DFT results

formula  system  functional  remark  potential step (top vacuum minus bottom vacuum) [mV]
bilayer of GaSe-type Ga2SSe (Se-Ga-Ga-S from the bottom) on GaSe midway between AbbA BaaB and AbbA CbbC stacking  stacking written from the bottom layer up, anion sites capitalized, lattice mismatch fully accommodated by strain  HSE06-D3(BJ) on r²SCAN+rVV10 geometries  not checked against measurements  -215.5